Computed values

α-SiO2(0001) (quartz, bare siloxane termination + 3.5 adsorbed HF per nm²), cell area 1.44 nm² by r2SCAN+rVV10 (remark: a rebuilt layer, which a real surface needn't reach; from a provisional projection) -> mean ICOHP for F-Si pairs where the added F binds to 1 Si -8.84 eV, mean F-Si bond order (ICOBI) for added F bonded to 1 Si 0.65